Computed values

inverse trirutile Mn2TeO6 (P4_2/mnm, no. 136) was studied in r2SCAN+U, where its energy above hull (E_hull) equals 0.0 meV/atom, its crystallographic density Dx equals 5.61 g/cm3 and its ΔEf with SOC equals -1.655 eV per atom. As measured, it has a density of 5.69 g/cm³ (trirutile, powder, 293 K, pycnometry).

GaFe8Zn3O16 (Pm, no. 6) was studied in r2SCAN+U, where its Vzz(Ga) equals 1.64 ×10²¹ V/m², its EFG asymmetry (Ga) equals 0.60, its Ga quadrupolar coupling constant CQ (absolute value) equals 6.78 MHz and its highest pure quadrupole resonance frequency of gallium equals 3.59 MHz.

Within DFT-r2SCAN, Li8PuS6 (R-3) is found to have a magnetic moment on the plutonium atom of 3.99 Bohr magnetons and a magnetic moment on the sulfur atom of -0.03 Bohr magnetons.

Within DFT-r2SCAN, Zn4Ni15Co (P4/mmm, no. 123) is found to have a minimum Co–Ni interatomic distance of 2.45 Å, a distance between nearest nickel atoms of 2.45 Å and a minimum Ni–Zn interatomic distance of 2.49 Å.

AuPtPdV (P4mm, no. 99) was studied in DFT-r2SCAN, where its volume equals 15.4 Å³/atom.

Within DFT-r2SCAN, RuBaAsF (P4/nmm, no. 129) is found to have a Vzz(F) of 1.26 ×10²¹ V/m² and an EFG asymmetry (F) of 0.00.

Within DFT-r2SCAN, Ga3Y2Si2 (C2/m, no. 12) is found to have an average Y Bader charge of 1.55 e, an average Ga Bader charge of -0.34 e and an average Si Bader charge of -1.04 e.

Na2FrAsS4 (I-42m, no. 121) was studied in r2SCAN + SOC, where its valence-band spin splitting equals 8 meV, its α (VB spin splitting) equals 0.08 eV Å and its magnitude of the conduction-band spin splitting equals 0.00 meV.

Within DFT-r2SCAN, IrSc3C4 (Immm, no. 71) is found to have a 3d-projected local density of states at the Fermi level per eV per scandium atom of 0.32, a 5d-projected local density of states at the Fermi level per eV per iridium atom of 0.44 and a 2p-projected local density of states at the Fermi level per eV per carbon atom of 0.19.

VCeBa3S6 (R-3c, no. 167) was studied in r2SCAN+rVV10, where its magnetic moment on the cerium atom equals 0.53 Bohr magnetons and its magnetic moment on the vanadium atom equals 2.09 Bohr magnetons.

Within r2SCAN+rVV10, Cs2Se2Cl (C2/m, no. 12) is found to have a Vzz(Cl) of -0.26 ×10²¹ V/m², an EFG asymmetry (Cl) of 0.15, a Cl quadrupolar coupling constant CQ (absolute value) of 0.522 MHz and a highest pure quadrupole resonance frequency of chlorine of 0.262 MHz.

Within DFT-r2SCAN, PbCs2GeO4 (Pmmn, no. 59) is found to have an energy above hull (E_hull) of 39 meV/atom, a cohesive energy of 4.12 eV per atom, a crystallographic density Dx of 5.90 g/cm3 and a ΔEf with SOC of -1.658 eV per atom.